Simulation summary

tetragonal Pb4GeS5 in I4 / r2SCAN+rVV10 / mean Bader charge (Pb) 1.05 e / mean Bader charge (Ge) 0.87 e / mean Bader charge (S) -1.02 e
K5PuO5 in C2/c / r2SCAN+U / mean Bader charge (K) 0.81 e / mean Bader charge (Pu) 2.36 e / mean Bader charge (O) -1.28 e
orthorhombic HgCdGeO4 in Cmcm / r2SCAN / mean Bader charge (Hg) 1.05 e / mean Bader charge (Cd) 1.39 e / mean Bader charge (Ge) 2.42 e / mean Bader charge (O) -1.22 e
triclinic C13H13ClN4O in P-1 / r2SCAN+rVV10 / mean Bader charge (C) 0.39 e / mean Bader charge (H) 0.12 e / mean Bader charge (O) -1.20 e / mean Bader charge (N) -1.30 e / mean Bader charge (Cl) -0.22 e
tetragonal BaPdZnIn2 in P4/nmm / r2SCAN / mean Bader charge (Ba) 1.26 e / mean Bader charge (Pd) -0.98 e / mean Bader charge (Zn) -0.27 e / mean Bader charge (In) 0.00 e
AgGe13Si17P in Pm / r2SCAN / mean Bader charge (Ag) -0.17 e / mean Bader charge (Ge) -0.18 e / mean Bader charge (Si) 0.20 e / mean Bader charge (P) -0.92 e
orthorhombic YMg6Hf in Cmmm / r2SCAN / mean Bader charge (Y) 1.00 e / mean Bader charge (Mg) 0.67 e / mean Bader charge (Hf) -5.03 e
rhombohedral Sr6Bi2Al12O27 in R3 / r2SCAN / mean Bader charge (Sr) 1.66 e / mean Bader charge (Bi) 1.84 e / mean Bader charge (Al) 2.56 e / mean Bader charge (O) -1.64 e
orthorhombic SrCaAu2In4 in Amm2 / r2SCAN / mean Bader charge (Sr) 1.36 e / mean Bader charge (Ca) 1.40 e / mean Bader charge (Au) -1.33 e / mean Bader charge (In) -0.02 e
monoclinic Cs3TlIn2I6 in C2/m / r2SCAN+rVV10 / mean Bader charge (Cs) 0.80 e / mean Bader charge (Tl) 0.61 e / mean Bader charge (In) 0.64 e / mean Bader charge (I) -0.72 e
orthorhombic HfTi3N2 in Amm2 / r2SCAN / mean Bader charge (Hf) 0.75 e / mean Bader charge (Ti) 1.10 e / mean Bader charge (N) -2.03 e
CaPdAl4 in Cmcm / r2SCAN / mean Bader charge (Ca) 1.31 e / mean Bader charge (Pd) -3.52 e / mean Bader charge (Al) 0.55 e
triclinic In2CrTiF8 in P-1 / r2SCAN+U+rVV10 / mean Bader charge (In) 0.94 e / mean Bader charge (Cr) 2.07 e / mean Bader charge (Ti) 2.22 e / mean Bader charge (F) -0.77 e
SrOs2O8 in C2/m / r2SCAN+rVV10 / mean Bader charge (Sr) 1.73 e / mean Bader charge (Os) 2.63 e / mean Bader charge (O) -0.87 e
hexagonal Ti6PdSe2 in P-62m / r2SCAN / mean Bader charge (Ti) 0.97 e / mean Bader charge (Pd) -2.36 e / mean Bader charge (Se) -1.74 e
Ag2W2O7 in P-1 / r2SCAN / mean Bader charge (Ag) 0.74 e / mean Bader charge (W) 3.06 e / mean Bader charge (O) -1.08 e
triclinic KAgS2O7 in P-1 / r2SCAN / mean Bader charge (K) 0.91 e / mean Bader charge (Ag) 0.79 e / mean Bader charge (S) 3.97 e / mean Bader charge (O) -1.38 e
LaPO in Cmcm / r2SCAN / mean Bader charge (La) 2.01 e / mean Bader charge (P) -0.67 e / mean Bader charge (O) -1.34 e
Ca6Pd3Cu in P21/m / r2SCAN / mean Bader charge (Ca) 1.26 e / mean Bader charge (Pd) -2.00 e / mean Bader charge (Cu) -1.52 e
Zr2ZnIn3 in Cmmm / r2SCAN / mean Bader charge (Zr) 1.09 e / mean Bader charge (Zn) -0.41 e / mean Bader charge (In) -0.59 e
monoclinic CaMgPtGa in C2/m / r2SCAN / mean Bader charge (Ca) 1.37 e / mean Bader charge (Mg) 1.17 e / mean Bader charge (Pt) -2.50 e / mean Bader charge (Ga) -0.04 e
orthorhombic Zr3Rh4P4 in Immm / r2SCAN / mean Bader charge (Zr) 1.70 e / mean Bader charge (Rh) -0.46 e / mean Bader charge (P) -0.82 e
triclinic Ca2LaRuO6 in P-1 / r2SCAN / mean Bader charge (Ca) 1.58 e / mean Bader charge (La) 2.14 e / mean Bader charge (Ru) 2.13 e / mean Bader charge (O) -1.24 e
monoclinic Pb2BrF3 in C2/m / r2SCAN / mean Bader charge (Pb) 1.53 e / mean Bader charge (Br) -0.71 e / mean Bader charge (F) -0.78 e
orthorhombic Sr2IrPtIn4 in Amm2 / r2SCAN / mean Bader charge (Sr) 1.37 e / mean Bader charge (Ir) -1.54 e / mean Bader charge (Pt) -1.51 e / mean Bader charge (In) 0.08 e
tetragonal Cs2PtCl4F2 in I4/mmm / r2SCAN+rVV10 / mean Bader charge (Cs) 0.89 e / mean Bader charge (Pt) 1.38 e / mean Bader charge (Cl) -0.47 e / mean Bader charge (F) -0.64 e
orthorhombic NO3Br (bromine mononitrate) in P212121 / r2SCAN+rVV10 / mean Bader charge (N) 0.89 e / mean Bader charge (Br) 0.43 e / mean Bader charge (O) -0.44 e
orthorhombic Mn2OF3 in Cmcm / r2SCAN+U / mean Bader charge (Mn) 1.80 e / mean Bader charge (O) -1.19 e / mean Bader charge (F) -0.80 e
orthorhombic Nb2P5 in Pnma / r2SCAN / mean Bader charge (Nb) 1.42 e / mean Bader charge (P) -0.57 e
orthorhombic Ca2Co2AlC in Immm / r2SCAN / mean Bader charge (Ca) 1.39 e / mean Bader charge (Co) -1.23 e / mean Bader charge (Al) 1.12 e / mean Bader charge (C) -1.44 e
monoclinic C10H12S3 in C2/m / r2SCAN+rVV10 / mean Bader charge (C) -0.05 e / mean Bader charge (H) 0.03 e / mean Bader charge (S) 0.06 e
BaAuInSn2 in I4mm / r2SCAN / mean Bader charge (Ba) 1.30 e / mean Bader charge (Au) -1.06 e / mean Bader charge (In) -0.05 e / mean Bader charge (Sn) -0.09 e